Calculated properties

Task: estimate the revTPSS result for MgYAu2Zn2 [P-3m1].
Answer: DOS within ~0.2 eV of E_F 0.453 states/eV per atom

Q: What does PBEsol+SOC give for Fr2MoCuI6 [Fm-3m] (at 1 GPa) (remark: not the ground state)?
A: The largest single-site spin moment (m_max) is 2.390 μ_B and the maximum absolute local orbital moment is 0.006 μ_B.

Q: What does PBEsol+DMFT give for NbRhCo3Ni [R3m]?
A: The maximum long-time d-shell magnetic moment in the paramagnetic phase is 0.691 μ_B, the instantaneous d-shell moment (maximum over sites) is 1.749 μ_B and the quasiparticle mass enhancement is 1.977.

Task: estimate the PBEsol result for Li2O [P42/mnm] (started as Pnnm).
Answer: lowest zone-centre optic mode frequency (negative when imaginary) 148.7 cm-1, isotropic average of the lattice thermal conductivity tensor at room temperature 19.09 W m⁻¹ K⁻¹, 300 K lattice thermal conductivity (LTC) transverse to the c axis 15.48 W m⁻¹ K⁻¹, c-axis lattice thermal conductivity at room temperature 26.32 W m⁻¹ K⁻¹ and isotropic average of the lattice thermal conductivity tensor at room temperature in the absence of isotopic disorder 19.69 W m⁻¹ K⁻¹

Task: estimate the HLE16 result for Cd2BeZnS2Se2 [Pm].
Answer: hole conductivity effective mass (directional harmonic mean) 0.603 m0

Q: What does vdW-DF-cx give for Ir5Pt [P4/mmm]?
A: The DOS within ~0.4 eV of E_F is 1.068 states/eV per atom.

Task: estimate the HSE06 result for antiperovskite Ca3SnO [Pm-3m].
Answer: calculated minimum vertical band gap 0.430 eV

Task: estimate the HSEsol result for Pd3Ag [C2/m].
Answer: DOS within ~0.4 eV of E_F 0.841 states/eV per atom